First-principles data

Crystal & Case & Method & Remark & Desorption energy (E$_{des}$) of the etch product [eV] \\
\hline
β-ZrF$_{4}$(100) decorated with a single ZrF$_{4}$ unit & reaction Zr(Me2amd)* + 3 F* → ZrF3(Me2amd)(g) (Me2amd = N,N'-dimethylacetamidinate) at the added Zr atom (originally bonded to 6 F), 1.54 nm^2 surface supercell & rev-vdW-DF2//r²SCAN+rVV10 & not checked against measurements & 2.05 \\